Computed values

TiSi3C4 [#156] (+1.6% uniaxial deformation along [0001]) was studied in GFN1-xTB (tight binding), where its strain energy per atom equals 2.654 meV per atom and its σ_uniaxial (tensile > 0) equals 4.710 GPa.
VPt3Zn2 [P4/mmm] was studied in AM05, where its DOS near EF (about ±0.2 eV) equals 0.508 states/eV per atom.
Within DFT-r2SCAN, Sc2Zn4AlGa3 [#21] (remark: without LO-TO splitting) is found to have a highest optical phonon frequency at Γ of 321 cm⁻¹.
Within rVV10, Bi2Te3-type In2Te3 [R-3m] (remark: without LO-TO splitting) is found to have a highest optical phonon frequency at Γ of 133 cm⁻¹.
Within DFT-PBEsol, Mg2Sc6N [#225] (remark: doubtful) is found to have an electrical resistivity at 300 K of 56.8 μΩ·cm.
TaNbGeSi3 [#99] was studied in HSEsol, where its DOS near EF (about ±0.4 eV) equals 0.232 states/eV per atom.
Sr2Sc2InGa [#74] was studied in DFT-HSE06, where its maximum phonon frequency at Γ (simulation cell) equals 240.3 cm⁻¹ and its mixing enthalpy with respect to P4/nmm SrScIn and P4/nmm SrScGa equals 5.231 meV per atom.
TiBiS2 [P-6m2] was studied in rSCAN, where its volume per atom equals 21.9 Å³/atom.